Computed values

BEEF-vdW run on Hf₅TiC₃N₃ (P3m1, No. 156) finished: electronic DOS in a window of about ±0.4 eV centered on the Fermi energy = 0.255 states/eV per atom
rVV10 run on zirconium triselenide (P2₁/m, No. 11), tungsten substitutional on zirconium (W_Zr), substitution level 1/12 finished: electronic DOS in a window of about ±0.4 eV centered on the Fermi energy = 0.193 states/eV per atom
OFR2 run on TiAu₂ (I4/mmm, No. 139) finished: electronic DOS in a window of about ±0.4 eV centered on the Fermi energy = 0.558 states/eV per atom, degree of spin polarisation around E_F = 40.92 %, maximum site-projected spin moment = 0.393 μB
HLE17 run on WPt₂ (Immm, No. 71) finished: electronic DOS in a window of about ±0.4 eV centered on the Fermi energy = 0.596 states/eV per atom
TM run on Sr₂TaNbO₆ (P4/mmm, No. 123), neutral tantalum vacancy (V_Ta), 40-atom host supercell finished: electronic DOS in a window of about ±0.4 eV centered on the Fermi energy = 0.154 states/eV per atom
GGA-PBEsol run on Pd2AuSe3 (P-3m1), Bi substituting for Au, 1 in 6 finished: electronic DOS in a window of about ±0.4 eV centered on the Fermi energy = 0.287 states/eV per atom
HSE run on Pd5Sn7 (I4mm), neutral Pd vacancy (10-fold site), 36-atom cell finished: electronic DOS in a window of about ±0.4 eV centered on the Fermi energy = 0.305 states/eV per atom
HSE run on VWN₂ (P3m1, No. 156) finished: electronic DOS in a window of about ±0.4 eV centered on the Fermi energy = 0.352 states/eV per atom
SOGGA run on Pt4Zn3Al (C2/m), Li substituting for Zn (next to 4 Al and 8 Pt), 1 in 12 (remark: doubtful) finished: electronic DOS in a window of about ±0.4 eV centered on the Fermi energy = 0.208 states/eV per atom
BEEF-vdW run on NiAu₃ (C2/m, No. 12), manganese substitutional on nickel (Mn_Ni), substitution level 1/8 finished: electronic DOS in a window of about ±0.4 eV centered on the Fermi energy = 0.650 states/eV per atom, degree of spin polarisation around E_F = -3.68 %, total spin magnetic moment of the cell = 4.274 μB, maximum site-projected spin moment = 4.058 μB
HSE run on Fe₂PtPd (P2/m, No. 10), gold substitutional on platinum (Au_Pt), substitution level 1/8 (remark: doubtful: the cells may be in different spin or electronic states, so their differences needn't come from the stated change) finished: electronic DOS in a window of about ±0.4 eV centered on the Fermi energy = 0.295 states/eV per atom, degree of spin polarisation around E_F = -39.50 %, total spin magnetic moment of the cell = 59.16 μB, maximum site-projected spin moment = 3.631 μB
SG4 run on ZrTi₅NbN₇ (Cm, No. 8) finished: electronic DOS in a window of about ±0.4 eV centered on the Fermi energy = 0.424 states/eV per atom
r2SCAN+SOC run on CaYPt₂ (Fm3̄m, No. 225), aluminum substitutional on platinum (Al_Pt), substitution level 1/16 finished: electronic DOS in a window of about ±0.4 eV centered on the Fermi energy = 0.456 states/eV per atom
optB86b-vdW run on TiMoSe₄ (C2/m, No. 12) finished: electronic DOS in a window of about ±0.4 eV centered on the Fermi energy = 0.632 states/eV per atom
r²SCAN run on Sc₅BiTe₄ (Immm, No. 71), neutral scandium vacancy (V_Sc) (site 3 of 3), 30-atom host supercell finished: electronic DOS in a window of about ±0.4 eV centered on the Fermi energy = 0.645 states/eV per atom
DFT-LDA run on Y₃PtAu₂In₃ (P31m, No. 157), neutral hydrogen at an interstitial site (Hᵢ), 27-atom host supercell finished: electronic DOS in a window of about ±0.4 eV centered on the Fermi energy = 0.473 states/eV per atom
r²SCAN run on B1 chromium mononitride, magnesium substitutional on chromium (Mg_Cr), substitution level 1/16 (remark: not the ground state) finished: electronic DOS in a window of about ±0.4 eV centered on the Fermi energy = 0.485 states/eV per atom, degree of spin polarisation around E_F = 87.72 %, maximum site-projected spin moment = 2.856 μB
r2SCAN+SOC run on HfTi₃Ni₃Si₅ (Pm, No. 6), neutral silicon vacancy (V_Si) (next to 2 Hf, 6 Si and 4 Ti), 24-atom host supercell finished: electronic DOS in a window of about ±0.4 eV centered on the Fermi energy = 0.661 states/eV per atom
MS1 run on Ti₂Ni (Fd3̄m, No. 227), gallium substitutional on nickel (Ga_Ni), substitution level 1/8 finished: electronic DOS in a window of about ±0.4 eV centered on the Fermi energy = 1.163 states/eV per atom
vdW-DF2 run on AgCu₂ (Cm, No. 8), zinc substitutional on copper (Zn_Cu) (site 3 of 6), substitution level 1/24 finished: electronic DOS in a window of about ±0.4 eV centered on the Fermi energy = 0.288 states/eV per atom
r²SCAN run on TaVAl6 (P4/mmm) finished: electronic DOS in a window of about ±0.4 eV centered on the Fermi energy = 0.196 states/eV per atom
DFT-LDA run on SrMg₆In₆ (C2/m, No. 12) finished: electronic DOS in a window of about ±0.4 eV centered on the Fermi energy = 0.399 states/eV per atom
HSE run on hafnium digermanide (C2/c, No. 15), gallium substitutional on germanium (Ga_Ge) (6-fold site), substitution level 1/20 finished: electronic DOS in a window of about ±0.4 eV centered on the Fermi energy = 0.201 states/eV per atom
TASK run on TaWO₄ (Cm, No. 8) (remark: doubtful: the average over energy may be far from the value at the Fermi level itself, and can even change the other way) finished: electronic DOS in a window of about ±0.4 eV centered on the Fermi energy = 0.332 states/eV per atom